{"compound": "trigonal rubidium lanthanum lead fluoride RbLaPbF6", "space_group": "P3", "method": "r2SCAN meta-GGA", "V/N [Å3/atom]": 16.2}